DFT results

[r2SCAN] In₂Ga₂AlN₅ in R3m (remark: without LO-TO splitting): highest Γ-point phonon frequency = 771 cm⁻¹
[LDA] CsNaMg2Sb2 in P4mm: atomic volume = 32.1 Å³/atom
[PBEsol] HfAu2Ga in P4/mmm (remark: without LO-TO splitting): highest Γ-point phonon frequency = 145 cm⁻¹
[optB88-vdW] Al₄CO₄ in Cmc2₁, +2.25% uniaxial strain along [001], other dimensions held: computed minimum direct band gap = 3.874 eV
[HSE06] BeHgZn2Te4 in P-4m2: mass per unit volume = 6.150 g/cm^3, average nearest-neighbour interatomic distance = 2.616 Å, lattice constant a = 4.303 Å, unit-cell parameter c = 12.40 Å, average of the 4 shortest interatomic distances from the Be site = 2.516 Å
[HSE06] Mo₃Co₂Ni in P6̄m2, on the lattice of Mo3Ru2Ni (remark: doubtful; without LO-TO splitting): highest Γ-point phonon frequency = 276 cm⁻¹
[PBEsol] CaZnHgF₆ in Imm2 (remark: without LO-TO splitting): highest Γ-point phonon frequency = 399 cm⁻¹
[DSH] half-Heusler ZrRuTe, +0.8% uniaxial strain along [111]: computed band gap Eg = 1.48 eV